First-principles data

B2GP-PLYP-D3(BJ)//ωB97X-D3(BJ) run on gas-phase electron-impact dissociative ionization MoOBr3 + e⁻ → Br⁺ + MoOBr2 + 2e⁻ (remark: not checked against measurements) finished: thermochemical threshold energy at 0 K = 14.64 eV
B2GP-PLYP-D3(BJ)//ωB97X-D3(BJ) run on gas-phase dissociative ionization e⁻ + GeMe3F → GeMe2F + CH3⁺ + 2 e⁻ (remark: not checked against measurements) finished: thermochemical threshold energy at 0 K = 13.21 eV
B2GP-PLYP-D3(BJ)//ωB97X-D3(BJ) run on the gas-phase dissociative electron attachment e⁻ + In(O)Me → InO⁻ + CH3 (remark: not checked against measurements) finished: thermochemical threshold energy at 0 K = -0.07 eV
PBE0-D3(BJ)//ωB97X-D3(BJ) run on SiH3⁻ + TeCl fragmentation channel in DEA to gaseous Te(SiH3)Cl (remark: not checked against measurements) finished: thermochemical threshold energy at 0 K = 1.18 eV